Computed values

crystal & case & functional & remark & E_ad (negative values indicate attraction to the surface) [eV] \\
\hline
HfCp2Cl2 adsorbed on Si(100)-(2×1), with one OH and one H on each dimer, and every OH on the same side of the row & 0.85 intact molecules per nm² & r2SCAN+rVV10 & not checked against measurements & -0.85 \\